Computed values

| Compound | Space group | Case | Method | Remark | Result |
|---|---|---|---|---|---|
| Au2AgZn | P4/mmm, No. 123 | at p = 9 GPa | BLYP | doubtful: it relaxed to a cell whose proportions differ from the given one's by over 8% | frequency of the lowest Γ-point optical mode (negative values denote imaginary frequencies) 75.75 cm⁻¹ |
| ScAgAl | P-6m2, No. 187 | - | PBEsol | - | frequency of the lowest Γ-point optical mode (negative values denote imaginary frequencies) 119.6 cm⁻¹; electronic MFP λe (T = 300 K) 4.365 nm |
| ZrGaSi2 | I4/mmm, No. 139 | - | PET-OMAD-S (machine-learned potential) | - | frequency of the lowest Γ-point optical mode (negative values denote imaginary frequencies) 96.97 cm⁻¹ |
| MgZrPd2 | P4/mmm | - | SevenNet-l3i5 (machine-learned potential) | - | frequency of the lowest Γ-point optical mode (negative values denote imaginary frequencies) 72.35 cm⁻¹ |
| SrCaN4 | C2 | +2% uniaxial strain along [010] | HSE06 | - | frequency of the lowest Γ-point optical mode (negative values denote imaginary frequencies) 128.6 cm⁻¹ |
| Sc3CuIn2Al3 | P-62m, No. 189 | - | PBEsol | - | frequency of the lowest Γ-point optical mode (negative values denote imaginary frequencies) 106.1 cm⁻¹; 300 K lattice-scattering resistivity in the basal plane 29.86 μΩ-cm; c-axis resistivity due to electron-phonon scattering at room temperature 84.30 μΩ-cm; total EPC strength λ 0.342; electronic MFP λe (T = 300 K) 6.103 nm |
| CdTa3B8 | P6/mmm, No. 191 | - | HSE06 | - | frequency of the lowest Γ-point optical mode (negative values denote imaginary frequencies) -60.80 cm⁻¹ |
| IrSi2 | I4/mcm, No. 140 | - | PET-OMat-S (machine-learned potential) | - | frequency of the lowest Γ-point optical mode (negative values denote imaginary frequencies) 71.68 cm⁻¹ |
| Sb4GaPAs4 | R3m, No. 160 | keeping the In4GaPAs4 lattice | r2SCAN | - | frequency of the lowest Γ-point optical mode (negative values denote imaginary frequencies) -45.15 cm⁻¹ |
| KLuO2 | R3m, No. 160 | - | r2SCAN | - | frequency of the lowest Γ-point optical mode (negative values denote imaginary frequencies) 93.74 cm⁻¹; Tr(κL)/3 at room temperature 12.16 W m-1 K-1; phonon thermal conductivity κph in the plane normal to c at room temperature 15.82 W m-1 K-1; c-axis component of the lattice thermal conductivity tensor at room temperature 4.830 W m-1 K-1; directionally averaged lattice thermal conductivity at room temperature without isotope scattering 12.24 W m-1 K-1 |
| HOF | P2_12_12_1, No. 19 | - | optB88-vdW | - | frequency of the lowest Γ-point optical mode (negative values denote imaginary frequencies) 85.77 cm⁻¹ |
| MoCo2Al3 | P4/mmm, No. 123 | - | PBEsol | - | frequency of the lowest Γ-point optical mode (negative values denote imaginary frequencies) 134.3 cm⁻¹ |